Calculated properties

compound	space group	system	theory	remark	result	experiment
GaSc5N6	No. 8	-	TM	-	volume 14 Å³/atom	-
CaHN	No. 40	-	PBEsol	-	highest zone-centre vibration of the computed cell 3145 cm⁻¹	-
GaLiMg2S4	No. 121	-	PBEsol	-	elastic Debye temperature 335.8 K	-
Ag4HfMg	No. 65	pressure: 3 GPa	OFR2	-	volume 17 Å³/atom	-
Zn4BeSe5	No. 119	-	PET-MAD-S 1.6 (machine-learned potential)	-	shear modulus (Hill average) 33.51 GPa; Young's modulus (Hill average) 85.45 GPa; elastic constant C11 114.2 GPa; elastic constant C12 25.20 GPa; elastic constant C13 49.31 GPa; elastic constant C33 93.44 GPa	-
ordered LaBr2I0.5Cl0.5	No. 38	pressure: 4 GPa	r²SCAN	-	static dielectric constant 9	-
Cr2Pt4NiPd	I4/mmm	-	MS1	-	net magnetic moment 0.9 μB/atom	-
CsAcTe2	P63/mmc	-	r²SCAN	without LO-TO splitting	highest zone-center phonon frequency 134 cm-1	-
CdPO2Cl	No. 11	-	OFR2	-	computed smallest direct gap 2.433 eV	-
Rh2B3	P63/mmc	-	r²SCAN	-	formation energy -0.2 eV/atom	-
VAg3Te4	No. 215	-	HSE06	-	volume 34 Å³/atom	-
SnPd5Se2	No. 139	-	HSE06+D3(BJ)	-	bulk modulus 92 GPa	-
Na2RbPS4	I-42m	-	HSE06	-	computed smallest direct gap 3.832 eV; hole mass (harmonic mean over directions) 1.568 m_e	-
HgSr2O3	No. 166	-	WC	-	formation energy -2.2 eV/atom	-
titanium(IV) selenide	No. 62	-	PBEsol	-	density 6.427 g/cm³; mean distance to the nearest neighbour 2.635 Å; lattice constant a 7.069 Å; lattice constant b 3.574 Å; lattice constant c 8.418 Å; mean distance from the Ti site to its 9 nearest neighbours 2.758 Å	TiSe2 (hexagonal, P-3m1): density = 5.26 g/cm³
CdCu2SiS4	Pmn21	-	SevenNet-l3i5 (machine-learned potential)	without LO-TO splitting	highest zone-center phonon frequency 487 cm-1	-
Zn5Mg2STe6	No. 160	-	r²SCAN	without LO-TO splitting	highest zone-center phonon frequency 314 cm-1	-
Nb3WSe4Te4	No. 156	-	SCAN+rVV10	-	formation energy -0.5 eV/atom	-
Sr2CAs2ClBr	No. 8	-1.5% uniaxial strain parallel to [010]	WC	-	volume 28 Å³/atom	-
NbLaSr2O6	No. 148	-	r²SCAN	-	mean electron effective mass 0.91 m_e	-
Hf4Mg2CN	No. 164	-	LDA	-	computed band gap 0.0 eV	-
tungsten(VI) sulfide	No. 204	-	r²SCAN	-	volume 19 Å³/atom	-
InCuY2	No. 123	-	BLYP	-	computed band gap 0.0 eV	-
HfPtAl	P63/mmc	on the lattice of TiPtAl	PBEsol	-	density of states within about 0.2 eV of the Fermi level 0.459 states/eV per atom	-
Cu2SiS3	No. 36	-	PBE0-1/3	without LO-TO splitting	highest zone-center phonon frequency 587 cm-1	-
Be4CdS2Se3	No. 44	+1.5% uniaxial strain parallel to [010]	PBEsol	-	static dielectric constant 9	-
Pt3PdHf4Ge4	No. 215	-	PBEsol	-	formation energy -0.9 eV/atom	-
ZrTiSnS6	P3m1	-	rVV10	-	formation energy -1.2 eV/atom	-
InCuNi2	No. 123	cell parameters taken from Pd2CuIn	LDA	-	net magnetic moment 0.0 μB/atom	-
TaNbP2O10	Amm2	-	N12	-	mean electron effective mass 2.06 m_e	-
ordered RbBa0.5Sr0.5Sb	No. 115	-	PBEsol	-	volume 46 Å³/atom	-
Li2TlPO4	I-42m	-	r²SCAN	without LO-TO splitting	highest zone-center phonon frequency 983 cm-1	-